Simulation summary

According to HSE06+D3, spinel Sc2ZnSe4 has a net spin moment of 0.00 μB/atom.

At the optB86b-vdW level, La2GeI2 (R-3m) shows a net spin moment of 0.00 μB/atom.

At the r²SCAN level, K2PdBr6 (Fm-3m) shows a net spin moment of 0.00 μB/atom.

According to r²SCAN, CuLaNaTe4 (P4/nmm) has a net spin moment of 0.00 μB/atom.